PBEsol (partly with r²SCAN force constants) + T-matrix and Boltzmann transport predicts that a Na dopant on a C site in 4H-silicon carbide (4H, Na_C(h), off-center and interstitial-plus-vacancy-like, charge +2, 1 unpaired electron, [Na_C] = 1e20 cm⁻³, free-carrier scattering not included, direction-averaged value) (remark: the same calculation in r2SCAN missed its lab check on dopants that give free carriers; the defect's scattering is probably a little low; leaves out scattering by the defect's spin or reorientation; may not be converged in the phonon mesh; from a small supercell, whose images affect the defect strongly; rough, as a distortion around the defect is nearly unstable; sensitive to a small gap between the defect's levels) has a phonon thermal conductivity at room temperature with defect-induced force-constant changes but no mass difference of 134 W/m·K.

HSE06 (partly with r²SCAN force constants) + T-matrix and Boltzmann transport gives the Ni interstitial in AlN (aluminum nitride) (charge state +1, 1 unpaired electron, free-carrier scattering neglected, defect concentration 1×10²⁰ cm⁻³, directionally averaged) (remark: the same calculation in r2SCAN missed its lab check on dopants that give free carriers; the defect's scattering is probably a little low; leaves out scattering by the defect's spin or reorientation) a κ_ph at room temperature for a 20 nm phonon-boundary scattering length of 27.1 W/m·K, a κ_ph at room temperature for a 100 nm phonon-boundary scattering length of 52.3 W/m·K and a κ_ph at room temperature for a 1000 nm phonon-boundary scattering length of 77.1 W/m·K.

PBEsol (partly with r²SCAN force constants) + T-matrix and Boltzmann transport predicts that a P dopant on a Be site in wurtzite beryllium oxide (q = +1, defect density 1×10²⁰ cm⁻³, without phonon-carrier scattering, orientational average) (remark: the same calculation in r2SCAN missed its lab check on dopants that give free carriers; from a small supercell, whose images affect the defect strongly; rough, as an atom is too loosely held to be harmonic) has a lattice thermal conductivity at room temperature with defect scattering from the mass difference only of 232 W/m·K.

HSE06 (partly with r²SCAN force constants) + T-matrix and Boltzmann transport gives a Co dopant on an In site in ZnInGaO4 (indium gallium zinc oxide) (space group R3m) (ordered model, q = +1, 1 unpaired electron(s), no phonon–free-carrier scattering, 1×10²⁰ cm⁻³ defects, direction-averaged) (remark: the same calculation in r2SCAN missed its lab check on dopants that give free carriers; the defect's scattering is probably a little low; leaves out scattering by the defect's spin or reorientation; the change in the bonds probably reaches beyond the atoms calculated; the real, disordered material conducts heat much less well) a phonon thermal conductivity at room temperature with defect-induced force-constant changes but no mass difference of 22.3 W/m·K.

PBEsol (partly with r²SCAN force constants) + T-matrix and Boltzmann transport predicts that a Gd dopant on a Ga site in β-gallium oxide (oct. Ga site, uncharged, defect conc. 1E20/cm³, cell edges a > c > b) (remark: the same calculation in r2SCAN missed its lab check) has a κ_ph (∥ a, 300 K) of 9.27 W/m·K, a κ_ph (∥ b, T = 300 K) of 15.7 W/m·K and a lattice thermal conductivity perpendicular to the ab plane at room temperature of 11.8 W/m·K.

HSE06 (partly with r²SCAN force constants) + T-matrix and Boltzmann transport predicts that the P interstitial in bixbyite indium oxide (+5 charge state, 1 × 10²⁰ defects per cm³, excluding phonon scattering by free carriers) (remark: the same calculation in r2SCAN missed its lab check on dopants that give free carriers; the defect's scattering is probably a little low; rough, as an atom is too loosely held to be harmonic) has a κ_ph at room temperature for a 20 nm phonon-boundary scattering length of 2.54 W/m·K, a κ_ph at room temperature for a 100 nm phonon-boundary scattering length of 3.12 W/m·K and a κ_ph at room temperature for a 1000 nm phonon-boundary scattering length of 4.01 W/m·K.

r²SCAN + T-matrix and Boltzmann transport gives the Cu interstitial in MgO (magnesium oxide) (q = +2, 1 unpaired spin, defect density 1e20 cm⁻³, without phonon-carrier scattering) (remark: this method missed its lab check on dopants that give free carriers; the defect's scattering is probably a little low; leaves out scattering by the defect's spin or reorientation; may not be converged in the phonon mesh) a lattice thermal conductivity at room temperature with defect scattering from force-constant changes only (defect mass neglected) of 30.6 W/m·K.

HSE06 (partly with r²SCAN force constants) + T-matrix and Boltzmann transport gives a Si dopant on a Zr site in monoclinic zirconia (charge q = 0, with off-site relaxation of Si, n_def = 1×10²⁰ cm⁻³, avg. over directions) (remark: the same calculation in r2SCAN missed its lab check; the host's anharmonic force constants fit less well than usual) a lattice thermal conductivity at room temperature with defect scattering from the mass difference only of 10.3 W/m·K and a phonon thermal conductivity at room temperature with defect-induced force-constant changes but no mass difference of 8.25 W/m·K.

PBEsol (partly with r²SCAN force constants) + T-matrix and Boltzmann transport gives interstitial Co in zinc-blende GaAs (space group F-43m) (charge +1, 2 unpaired electrons, no free-carrier scattering, 1e20 defects/cm³) (remark: the same calculation in r2SCAN missed its lab check on dopants that give free carriers; the defect's scattering is probably a little low; leaves out scattering by the defect's spin or reorientation) a κ_ph at room temperature for a 20 nm phonon-boundary scattering length of 5.00 W/m·K, a κ_ph at room temperature for a 100 nm phonon-boundary scattering length of 9.64 W/m·K and a κ_ph at room temperature for a 1000 nm phonon-boundary scattering length of 16.7 W/m·K.

PBEsol (partly with r²SCAN force constants) + T-matrix and Boltzmann transport gives Sn on As's site in zinc-blende InAs (space group F-43m) (charge +1, 2 unpaired electrons, no free-carrier scattering, 1e20 defects/cm³) (remark: the same calculation in r2SCAN missed its lab check on dopants that give free carriers; leaves out scattering by the defect's spin or reorientation; rough, as its electronic state depends on the k-points; the host's gap nearly or wholly closes in this functional) a lattice thermal conductivity at room temperature with defect scattering from the mass difference only of 19.1 W/m·K.

PBEsol (partly with r²SCAN force constants) + T-matrix and Boltzmann transport predicts that Co on C's site in C (space group Fd-3m) (charge -2, 3 unpaired electrons, no free-carrier scattering) (remark: the same calculation in r2SCAN missed its lab check on dopants that give free carriers; leaves out scattering by the defect's spin or reorientation; rough, as it's largely extrapolated to long waves; from a small supercell, whose images affect the defect strongly) has a κ_ph (T = 300 K, n_def = 1 × 10²¹ cm⁻³) of 178 W/m·K.

PBEsol (partly with r²SCAN force constants) + T-matrix and Boltzmann transport gives the F interstitial in baddeleyite-type hafnium oxide (charge state -1, free-carrier scattering neglected, defect concentration 1×10²⁰ cm⁻³, lattice parameters a < b < c) (remark: the same calculation in r2SCAN missed its lab check on dopants that give free carriers; the defect's scattering is probably a little low; the host's anharmonic force constants fit less well than usual) a κ_ph (∥ a, 300 K) of 10.6 W/m·K, a κ_ph (∥ b, T = 300 K) of 12.2 W/m·K and a lattice thermal conductivity perpendicular to the ab plane at room temperature of 9.15 W/m·K.